With r2SCAN+rVV10, we obtain for bare Ir(111) following hydrogen adsorption, 3.9 × 10¹⁴ cm⁻² H added (0.76 nm² surface cell) (remark: from a provisional projection) a mean ICOHP of the intact Ir–Ir back bonds before modification, for surface Ir bonded to 1 H of the added atoms of -1.53 eV and a mean ICOHP of remaining iridium–iridium back bonds after the modification at surface Ir attached to 1 added H of -1.41 eV.